| compound | space group | system | theory | remark | result |
|---|---|---|---|---|---|
| GaAlO3 | Cm | -0.75% biaxial strain in the (100) plane | PBEsol | - | d_max from O to its first coordination shell 2.048 Å; lattice strain Δd/d_0 of the (100) planes 0.913 % |
| γ-Li₃PO₄ | - | -1% biaxial strain parallel to (001) | PBEsol | - | d_max from O to its first coordination shell 1.554 Å; lattice strain Δd/d_0 of the (001) planes 0.742 % |
| olivine LiMnPO₄ | - | +3% uniaxial strain parallel to [001] | PBEsol | not the ground state | d_max from O to its first coordination shell 1.569 Å; ⟨ε_⊥⟩ -0.681 % |
| LaScO₃ | C2/m, No. 12 | at a pressure of 3 GPa | PBE | - | d_max from O to its first coordination shell 2.609 Å; ΔV/V_0 -2.587 % |
| Tl6AsSbO6 | Cm | at 3 GPa | PBE | - | d_max from O to its first coordination shell 1.994 Å; ΔV/V_0 -13.65 % |
| Sr₃NbRu₂O₉ | Cmmm, No. 65 | +2% biaxial strain parallel to (001) | PBE | - | d_max from O to its first coordination shell 2.062 Å; lattice strain Δd/d_0 of the (001) planes -1.342 % |
| HfZr2TiO8 | Cmm2 | -1.5% biaxial strain in the (001) plane | r²SCAN | - | d_max from O to its first coordination shell 2.117 Å; lattice strain Δd/d_0 of the (001) planes 1.027 % |
| TiRu₃O₈ | Immm, No. 71 | +0.8% biaxial strain parallel to (001) | r²SCAN | - | d_max from O to its first coordination shell 2.023 Å; lattice strain Δd/d_0 of the (001) planes -0.404 % |
| Sr2Mn2O5 | Pbam | -1.5% biaxial strain in the (010) plane | r²SCAN | not the ground state | d_max from O to its first coordination shell 2.018 Å; lattice strain Δd/d_0 of the (010) planes 1.367 % |
| Hf₂TiWO₈ | Pmmm, No. 47 | - | PBEsol | - | d_max from O to its first coordination shell 2.089 Å |
| TiSiO₄ | P2, No. 3 | -0.5% biaxial strain parallel to (001) | PBEsol | - | d_max from O to its first coordination shell 1.813 Å |
| TiWO5 | Amm2 | -3.6% biaxial strain in the (001) plane | PBEsol | - | d_max from O to its first coordination shell 2.109 Å; lattice strain Δd/d_0 of the (001) planes 3.502 % |